r²SCAN gives the tetragonal Nb₃Al₂(100) surface [#127] (film 17.4 angstroms in thickness) an average nearest-neighbor distance of 2.614 Å, a height difference between the highest and lowest nuclei in the film of 16.21 Å and a minimum distance between any two atoms of 2.492 Å.

HSE gives the monoclinic Hg₃ZrSe₂Br₆(001) surface [#14] (film 6.8 angstroms in thickness) an average nearest-neighbor distance of 2.504 Å, a height difference between the highest and lowest nuclei in the film of 4.912 Å and a minimum distance between any two atoms of 2.416 Å.

r²SCAN gives the (110) surface of RhPt [I41/amd] (6.8 Å film) an average nearest-neighbor distance of 2.609 Å, a height difference between the highest and lowest nuclei in the film of 5.220 Å and a minimum distance between any two atoms of 2.575 Å.

GGA-PBEsol predicts that the hexagonal YbFe₂(10-10) surface [#194] (film 8.6 angstroms in thickness) has an average nearest-neighbor distance of 2.531 Å, a height difference between the highest and lowest nuclei in the film of 7.782 Å and a minimum distance between any two atoms of 2.311 Å.

r²SCAN gives the monoclinic Ba₃Pd₇In₂(100) surface [#12] (film 4.7 angstroms in thickness) an average nearest-neighbor distance of 2.826 Å, a height difference between the highest and lowest nuclei in the film of 3.556 Å and a minimum distance between any two atoms of 2.675 Å.

r²SCAN gives the orthorhombic Pd₄BiAs₃(100) surface [#44] (film 9.7 angstroms in thickness) an average nearest-neighbor distance of 2.507 Å, a height difference between the highest and lowest nuclei in the film of 7.947 Å and a minimum distance between any two atoms of 2.396 Å.

r²SCAN gives the tetragonal Sc₄Ru₃Co(100) surface [#139] (film 6.7 angstroms in thickness) an average nearest-neighbor distance of 2.704 Å, a height difference between the highest and lowest nuclei in the film of 4.536 Å and a minimum distance between any two atoms of 2.675 Å.

HSE predicts that the tetragonal CsTl₂NbTe₄(001) surface [#121] (film 18.0 angstroms in thickness) has an average nearest-neighbor distance of 2.956 Å, a height difference between the highest and lowest nuclei in the film of 16.65 Å and a minimum distance between any two atoms of 2.594 Å.

r²SCAN gives the (010) surface of InGaNAs [Cm] (9.2 Å film) an average nearest-neighbor distance of 2.123 Å, a height difference between the highest and lowest nuclei in the film of 8.731 Å and a minimum distance between any two atoms of 1.848 Å.

r²SCAN gives the (10-10) surface of Li4BaBi2 [R-3m] (5.6 Å film) an average nearest-neighbor distance of 2.830 Å and a minimum distance between any two atoms of 2.489 Å.

HSE gives the monoclinic InAl₃P₃As(010) surface [#8] (film 4.0 angstroms in thickness) an average nearest-neighbor distance of 2.332 Å, a height difference between the highest and lowest nuclei in the film of 2.462 Å and a minimum distance between any two atoms of 2.284 Å.

GGA-PBEsol gives the cubic Ba₂EuReO₆(110) surface [#225] (film 11.9 angstroms in thickness) (remark: not the ground state) an average nearest-neighbor distance of 2.119 Å, a height difference between the highest and lowest nuclei in the film of 11.06 Å and a minimum distance between any two atoms of 1.800 Å.

r²SCAN gives the tetragonal Pd₇In(100) surface [#139] (film 5.9 angstroms in thickness) an average nearest-neighbor distance of 2.753 Å, a height difference between the highest and lowest nuclei in the film of 4.094 Å and a minimum distance between any two atoms of 2.730 Å.

GGA-PBEsol gives a (10-10) film of Ca6AuSb2 (about 14 Å thick (on the ordered crystal's own axes), with La for the outermost Ca) an average nearest-neighbor distance of 3.122 Å, a height difference Δz between the highest and lowest atoms of 12.55 Å and a first-neighbor distance from a substitutional site to the film's host atoms of 3.134 Å.

r²SCAN predicts that the tetragonal Ir₂CoZn(100) surface [#119] (film 5.5 angstroms in thickness) has an average nearest-neighbor distance of 2.598 Å, a height difference between the highest and lowest nuclei in the film of 3.945 Å and a minimum distance between any two atoms of 2.570 Å.

HSE06+D3 predicts that a two-dimensional crystal of monoclinic SnPtS₂Se₂ [#12] (1 layer thick) has an average nearest-neighbor distance of 2.451 Å, a height difference Δz between the highest and lowest atoms of 2.897 Å, an a-axis length of 3.661 Å and a cell parameter along the b axis of 6.322 Å.